Calculated properties

| Formula | Space group | Method | ρλ product along the least favorable axis [×10⁻¹⁶ Ω m²] |
|---|---|---|---|
| Ca4PdSn8 | Pmm2 | r2SCAN | 35.1 |
| Ga4Ir3MnCa2 | P-4m2, #115 | r2SCAN | 43.1 |
| Zn3Rh2NiMg3 | P-62m, #189 | r2SCAN | 18.3 |
| Ga3Ir2V3 | P-62m, #189 | r2SCAN | 56.8 |